Crystal  Space group  Method  Bulk modulus [GPa]
LiInTe2  Pna21  r2SCAN meta-GGA  25
CsLa2Te3  P-3m1  r2SCAN meta-GGA  33
Ca6Bi2S9  P-31m  r²SCAN+rVV10  58
HfSnSe4  Pmc2_1  r²SCAN+rVV10  32